DFT results

According to TPSS, TiPdGe in P4/nmm (on the lattice of MoPdGe) has a DOS within ~0.2 eV of E_F of 0.802 states/eV per atom.
According to DFT (LDA), SrPtZn in Ima2 (+1.6% biaxial strain in the (001) plane, other dimensions held) has a DOS within ~0.2 eV of E_F of 0.417 states/eV per atom.